PET-OMat-S (machine-learned potential) run on Ba₂LiAg₃In₄ [P4̄m2, #115] finished: energy of formation = -0.30 eV/atom
r²SCAN+SOC run on Y₄CTe₂ [C2/m, #12] (remark: doubtful: it includes the strain energy of another functional's geometry) finished: energy of formation = -1.09 eV/atom